| Crystal | System | Functional | Remark | Result |
|---|---|---|---|---|
| Zn-site-doped ZnO (P63mc, [Sr]/([Sr]+[Zn]) = 2.78%, N_Sr = 1.2×10²¹ cm⁻³) | regularly spaced neutral dopants, constrained to the pristine r2SCAN cell, no SO coupling | LAK on r2SCAN geometries | not checked against measurements | root-mean-square matrix element for electron scattering by dopants, multiplied by the cell volume, at wavevector transfer 0.60 Å⁻¹ and 1.05 eV from the band edge 56 eV Å³ |
| 3C polytype of SiC (F-43m) in which tin substitutes for 0.926% of the carbon atoms (4.5×10²⁰ dopants per cm³) | regularly spaced neutral dopants, constrained to the pristine r2SCAN cell, no SO coupling | LAK on r2SCAN geometries | not checked against measurements | root-mean-square matrix element for electron scattering by dopants, multiplied by the cell volume, at wavevector transfer 1.44 Å⁻¹ and 0.00 eV from the band edge 110 eV Å³ |